RPBE//r2SCAN+rVV10 gives the reaction Sn-O-H* + SiH3(NiPr2) → Sn-O-SiH3* + HNiPr2 (next cycle's ligand exchange; following O-H* + SnCl4 → O-SnCl3* + HCl and then O-SnCl3* + H2O → O-SnCl2(OH)* + HCl and then O-SnCl2(OH)* + H2O → O-SnCl(OH)2* + HCl and then O-SnCl(OH)2* + H2O → O-Sn(OH)3* + HCl; the grafted Sn is bonded to one O and one OH of the surface) on OH-terminated α-cristobalite SiO2(101) with 4.9 OH nm⁻² as single silanols (1.63 nm² supercell) (remark: r2SCAN+rVV10 missed its lab check on barriers; a barrierless path may exist; the starting surface has a lower form) a reaction barrier with respect to the adsorbed initial state of 0.46 eV and a transition-state energy relative to the separated reactants of 0.81 eV.
HSE06-D3(BJ)//r2SCAN+rVV10 predicts that the reaction N-H* + Ta(NtBu)(NEt2)3 → N-Ta(NHtBu)(NEt2)3* (addition across a double bond) on β-Si3N4(0001) (NH2: 6.0/nm², NH: 6.0/nm²) (1.50 nm² supercell) (remark: not checked against measurements) has a reaction barrier with respect to the adsorbed initial state of 1.83 eV, a transition-state energy relative to the separated reactants of 0.75 eV, a reverse barrier of 0.38 eV and an overall barrier height, max(Ej − Ei) over all states i and later states j of 1.83 eV.
ωB97M-V//r2SCAN+rVV10 with a CCSD(T) cluster correction predicts that the reaction O-H* + SiH2Cl2 → O-SiH2Cl* + HCl (first ligand exchange) on Ge(100)-(2×1) with 0.5 ML OH and 0.5 ML H, one of each per dimer, every OH on the same side of the dimer row (1.28 nm² surface cell) (remark: r2SCAN+rVV10 missed its lab check on barriers) has an energy barrier measured from the adsorbed state of 0.19 eV, a transition-state energy relative to the separated reactants of -0.29 eV, a reverse barrier from the adsorbed products of 0.54 eV and an overall kinetic barrier for reaction and desorption (largest cumulative climb between any state and a later one) of 0.43 eV.
HSE06-D3(BJ)//r2SCAN+rVV10 gives the etch step (*Si)3SiBr + H2O(g) + H2O(g) → (*Si)3Si(OH) + HBr(g) + H2O(g) (H2O replacing Br, with a second H2O as the proton's relay) on Si(111), with one Br on each top Si atom (1.15 nm² cell) (remark: r2SCAN+rVV10 missed its lab check on barriers) an activation energy Ea with respect to the adsorbed reactant state of 1.61 eV, a transition-state energy relative to the separated reactants of 1.13 eV and a reverse barrier from the adsorbed products of 1.64 eV.